crystal & symmetry & system & theory & E$_{surf}$ [J/m^2] \\
\hline
rutile GeO2 & P42/mnm & (001) surface, 4.4 Å film & GGA-PBE & 2.2 \\